{"formula": "RuCuSn", "sg": "P4/nmm", "xc": "PET-MAD-S 1.6 (machine-learned potential)", "mean atomic volume [Å^3/atom]": 15}
{"formula": "Pt2CuAl", "sg": "P4/mmm, no. 123", "xc": "PBEsol", "DOS within ~0.2 eV of EF [states/eV per atom]": 0.187, "average Fermi velocity [10⁵ m/s]": 6.102, "direction-averaged Drude plasma frequency [eV]": 4.098, "ħω_p,ab [eV]": 3.667, "Drude ħω_p (c-axis component) [eV]": 4.846, "direction-averaged ρλ [10⁻¹⁶ Ω m²]": 20.91}
{"formula": "Mg3HgS2Se2", "sg": "R3m, no. 160", "xc": "r²SCAN+D3(BJ)", "static relative permittivity": 9}
{"formula": "CsCaLaCl6", "sg": "P312, no. 149", "xc": "LDA", "remark": "doubtful: it relaxed to a cell whose proportions differ from the given one's by over 8%", "formation enthalpy [eV/atom]": -2.5}